{"compound": "monoclinic Cs4PtAu3", "space_group": "C2/m", "method": "r2SCAN+rVV10", "least plasma energy over polarisations [eV]": 1.36, "share of sunlight that a flat surface absorbs [%]": 67, "plasmonic quality −ε1/ε2 at 1064 nm": 1.59, "reflectance at 1064 nm [%]": 40, "transmittance of daylight through a film 10 nm thick [%]": 71, "contrast of the reflectance between polarisations at 1064 nm [points]": 76}
{"compound": "Co2AlB2", "space_group": "Cmmm", "system": "wavelength: 450, thickness: 10", "method": "DFT (PBEsol)", "least plasma energy over polarisations [eV]": 3.62, "reflectance at 450 nm [%]": 36, "plasmonic quality −ε1/ε2 at 450 nm": 0.00, "lightness L*": 69, "redness a*": 1, "yellowness b*": 4}
{"compound": "Li2YBi2", "space_group": "P-3m1", "method": "r2SCAN+rVV10", "least plasma energy over polarisations [eV]": 3.26, "share of sunlight that a flat surface absorbs [%]": 60}
{"compound": "SrCa2Hg2", "space_group": "I4/mmm", "system": "wavelength: 532, thickness: 10", "method": "DFT (PBEsol)", "least plasma energy over polarisations [eV]": 3.49, "reflectance at 532 nm [%]": 62, "plasmonic quality −ε1/ε2 at 532 nm": 0.92, "lightness L*": 83, "redness a*": 1, "yellowness b*": 0.00}
{"compound": "AcTe3S", "space_group": "P4/nmm", "system": "wavelength: 633, thickness: 10", "method": "r2SCAN meta-GGA", "least plasma energy over polarisations [eV]": 0.15, "reflectance at 633 nm [%]": 62, "plasmonic quality −ε1/ε2 at 633 nm": 1.37, "lightness L*": 82, "redness a*": -2, "yellowness b*": 6}
{"compound": "O1-lithium titanium disulfide", "system": "wavelength: 633, thickness: 10", "method": "DFT (PBE)", "least plasma energy over polarisations [eV]": 1.68, "width of the clear window above the lowest plasmon [eV]": 0.00, "reflectance at 633 nm [%]": 38, "plasmonic quality −ε1/ε2 at 633 nm": 0.00, "lightness L*": 59, "redness a*": 11}
{"compound": "rhombohedral Y2Os3Be", "space_group": "R-3m", "system": "wavelength: 450, thickness: 10", "method": "DFT (PBEsol)", "least plasma energy over polarisations [eV]": 3.43, "reflectance at 450 nm [%]": 56, "plasmonic quality −ε1/ε2 at 450 nm": 0.21, "lightness L*": 82, "redness a*": 2, "yellowness b*": 4}
{"compound": "ZrNbC", "space_group": "Pnma", "system": "wavelength: 450, thickness: 10", "method": "DFT (PBEsol)", "least plasma energy over polarisations [eV]": 2.40, "reflectance at 450 nm [%]": 43, "plasmonic quality −ε1/ε2 at 450 nm": 0.00, "lightness L*": 75, "redness a*": 0.00, "yellowness b*": 5}
{"compound": "tetragonal SrPd2Ga2", "space_group": "I4/mmm", "system": "wavelength: 633, thickness: 10", "method": "DFT (PBEsol)", "least plasma energy over polarisations [eV]": 5.46, "reflectance at 633 nm [%]": 74, "plasmonic quality −ε1/ε2 at 633 nm": 1.42, "lightness L*": 84, "redness a*": 2, "yellowness b*": 19}
{"compound": "tetragonal CsRh2As2", "space_group": "I4/mmm", "system": "wavelength: 633, thickness: 10", "method": "r2SCAN+rVV10", "least plasma energy over polarisations [eV]": 1.50, "reflectance at 633 nm [%]": 33, "plasmonic quality −ε1/ε2 at 633 nm": 0.00, "lightness L*": 69, "redness a*": -5, "yellowness b*": 0.00}
{"compound": "orthorhombic Ra5Ba", "space_group": "Cmmm", "system": "wavelength: 633, thickness: 10", "method": "r2SCAN meta-GGA", "least plasma energy over polarisations [eV]": 2.57, "reflectance at 633 nm [%]": 57, "plasmonic quality −ε1/ε2 at 633 nm": 0.45, "lightness L*": 84, "redness a*": -7, "yellowness b*": 4}
{"compound": "orthorhombic Ag2Ta3TeS6", "space_group": "Amm2", "method": "r2SCAN meta-GGA", "least plasma energy over polarisations [eV]": 1.79, "share of sunlight that a flat surface absorbs [%]": 64, "transmittance of daylight through a film 200 nm thick [%]": 0.0}